With PBEsol+DMFT, we obtain for VAu2 (Immm, orthorhombic) a theoretical band gap of 0.0 eV.